With DFT (r2SCAN), we obtain for the (11$\bar{2}$0) YHf$_3$O$_3$N$_3$ surface [R$\bar{3}$] a surface energy of 1.50 J/m².
Calculations on the (100) BaGa$_2$Si$_4$ surface [Cmc2$_1$] with DFT (r2SCAN) yield a surface energy of 1.01 J/m².
With DFT (r2SCAN), we obtain for the (110) Mg$_2$InGa$_4$ surface [I4/mmm] a surface energy of 0.86 J/m².
Calculations on the (010) surface of Mg2HgCdS4 [Pmm2] with DFT (r2SCAN) yield a surface energy of 0.56 J/m².